Computed values

Task: estimate the r²SCAN+rVV10 result for amorphous Al–Si–B–O–N (33.7 at.% Al, 5.1 at.% Si, 3.4 at.% B, 42.3 at.% O and 15.6 at.% N) (remark: a learned potential made the glass).
Answer: cv (harmonic, 500 K) 1.02 J g⁻¹ K⁻¹ and cv (harmonic, 600 K) 1.08 J g⁻¹ K⁻¹

Task: estimate the r²SCAN+rVV10 result for amorphous In74Al13Hf13 oxide (remark: a learned potential made the glass).
Answer: cv (harmonic, 500 K) 0.421 J g⁻¹ K⁻¹ and cv (harmonic, 600 K) 0.434 J g⁻¹ K⁻¹

Task: estimate the r²SCAN+rVV10 result for amorphous As50Sn15Te35 (remark: a learned potential made the glass).
Answer: cv (harmonic, 100 K) 0.191 J g⁻¹ K⁻¹, cv (harmonic, 150 K) 0.219 J g⁻¹ K⁻¹, cv (harmonic, 200 K) 0.231 J g⁻¹ K⁻¹, cv (harmonic, 250 K) 0.237 J g⁻¹ K⁻¹, cv (harmonic, 300 K) 0.241 J g⁻¹ K⁻¹ and cv (harmonic, 400 K) 0.245 J g⁻¹ K⁻¹

Task: estimate the r²SCAN+rVV10 result for amorphous Si58H42 at 1.776 g/cm³ (remark: a learned potential made the glass).
Answer: cv (harmonic, 500 K) 1.14 J g⁻¹ K⁻¹ and cv (harmonic, 600 K) 1.20 J g⁻¹ K⁻¹

Task: estimate the DFT-r2SCAN result for amorphous FeP (atomic ratio Fe:P = 88:12) (remark: a learned potential made the glass; some cells are partly ordered).
Answer: cv (harmonic, 100 K) 0.247 J g⁻¹ K⁻¹, cv (harmonic, 150 K) 0.338 J g⁻¹ K⁻¹, cv (harmonic, 200 K) 0.386 J g⁻¹ K⁻¹, cv (harmonic, 250 K) 0.413 J g⁻¹ K⁻¹, cv (harmonic, 300 K) 0.429 J g⁻¹ K⁻¹ and cv (harmonic, 400 K) 0.446 J g⁻¹ K⁻¹

Q: What does r²SCAN+rVV10 give for amorphous Si–B–Ba–O–N (20.4 at.% Si, 11.6 at.% B, 8 at.% Ba, 47.4 at.% O and 12.6 at.% N) (remark: a learned potential made the glass)?
A: The cv (harmonic, 100 K) is 0.228 J g⁻¹ K⁻¹, the cv (harmonic, 150 K) is 0.329 J g⁻¹ K⁻¹, the cv (harmonic, 200 K) is 0.415 J g⁻¹ K⁻¹, the cv (harmonic, 250 K) is 0.489 J g⁻¹ K⁻¹, the cv (harmonic, 300 K) is 0.551 J g⁻¹ K⁻¹ and the cv (harmonic, 400 K) is 0.647 J g⁻¹ K⁻¹.

Q: What does r²SCAN+rVV10 give for amorphous SiSe (atomic ratio Si:Se = 37:63) (remark: a learned potential made the glass)?
A: The cv (harmonic, 500 K) is 0.395 J g⁻¹ K⁻¹ and the cv (harmonic, 600 K) is 0.401 J g⁻¹ K⁻¹.

Q: What does r²SCAN+rVV10 give for amorphous Ge30Sb16Te48Se6 (remark: a learned potential made the glass)?
A: The cv (harmonic, 100 K) is 0.186 J g⁻¹ K⁻¹, the cv (harmonic, 150 K) is 0.209 J g⁻¹ K⁻¹, the cv (harmonic, 200 K) is 0.218 J g⁻¹ K⁻¹, the cv (harmonic, 250 K) is 0.223 J g⁻¹ K⁻¹, the cv (harmonic, 300 K) is 0.226 J g⁻¹ K⁻¹ and the cv (harmonic, 400 K) is 0.229 J g⁻¹ K⁻¹.

Task: estimate the r²SCAN+rVV10 result for amorphous Nb–La–O (17.5 at.% Nb, 15.5 at.% La and 67 at.% O) (remark: a learned potential made the glass).
Answer: cv (harmonic, 100 K) 0.184 J g⁻¹ K⁻¹, cv (harmonic, 150 K) 0.264 J g⁻¹ K⁻¹, cv (harmonic, 200 K) 0.324 J g⁻¹ K⁻¹, cv (harmonic, 250 K) 0.367 J g⁻¹ K⁻¹, cv (harmonic, 300 K) 0.399 J g⁻¹ K⁻¹ and cv (harmonic, 400 K) 0.440 J g⁻¹ K⁻¹

Task: estimate the r²SCAN+rVV10 result for amorphous Si–Mg–O (28.1 at.% Si, 7.9 at.% Mg and 64 at.% O) (remark: a learned potential made the glass).
Answer: cv (harmonic, 500 K) 0.991 J g⁻¹ K⁻¹ and cv (harmonic, 600 K) 1.05 J g⁻¹ K⁻¹

Task: estimate the r²SCAN+rVV10 result for amorphous As39Se52Te9 (remark: a learned potential made the glass).
Answer: cv (harmonic, 500 K) 0.300 J g⁻¹ K⁻¹ and cv (harmonic, 600 K) 0.301 J g⁻¹ K⁻¹

Q: What does r²SCAN+rVV10 give for amorphous Zr63Zn37 oxide (remark: a learned potential made the glass)?
A: The cv (harmonic, 100 K) is 0.195 J g⁻¹ K⁻¹, the cv (harmonic, 150 K) is 0.298 J g⁻¹ K⁻¹, the cv (harmonic, 200 K) is 0.376 J g⁻¹ K⁻¹, the cv (harmonic, 250 K) is 0.432 J g⁻¹ K⁻¹, the cv (harmonic, 300 K) is 0.472 J g⁻¹ K⁻¹ and the cv (harmonic, 400 K) is 0.522 J g⁻¹ K⁻¹.

Q: What does r²SCAN+rVV10 give for amorphous In–Ge–O (31.2 at.% In, 7.3 at.% Ge and 61.5 at.% O) (remark: a learned potential made the glass)?
A: The cv (harmonic, 500 K) is 0.441 J g⁻¹ K⁻¹ and the cv (harmonic, 600 K) is 0.454 J g⁻¹ K⁻¹.

Task: estimate the r²SCAN+rVV10 result for amorphous Zn20.3In14.1Ga9.7O55.9 (remark: a learned potential made the glass).
Answer: cv (harmonic, 500 K) 0.503 J g⁻¹ K⁻¹ and cv (harmonic, 600 K) 0.517 J g⁻¹ K⁻¹

Q: What does r²SCAN+rVV10 give for amorphous Zn–Si–W–O (19 at.% Zn, 11.2 at.% Si, 7.1 at.% W and 62.7 at.% O) (remark: a learned potential made the glass)?
A: The cv (harmonic, 100 K) is 0.209 J g⁻¹ K⁻¹, the cv (harmonic, 150 K) is 0.296 J g⁻¹ K⁻¹, the cv (harmonic, 200 K) is 0.363 J g⁻¹ K⁻¹, the cv (harmonic, 250 K) is 0.415 J g⁻¹ K⁻¹, the cv (harmonic, 300 K) is 0.456 J g⁻¹ K⁻¹ and the cv (harmonic, 400 K) is 0.514 J g⁻¹ K⁻¹.

Q: What does DFT-r2SCAN give for amorphous TaTiNi (atomic ratio Ta:Ti:Ni = 38:37:25) (remark: a learned potential made the glass)?
A: The cv (harmonic, 100 K) is 0.160 J g⁻¹ K⁻¹, the cv (harmonic, 150 K) is 0.199 J g⁻¹ K⁻¹, the cv (harmonic, 200 K) is 0.217 J g⁻¹ K⁻¹, the cv (harmonic, 250 K) is 0.227 J g⁻¹ K⁻¹, the cv (harmonic, 300 K) is 0.233 J g⁻¹ K⁻¹ and the cv (harmonic, 400 K) is 0.239 J g⁻¹ K⁻¹.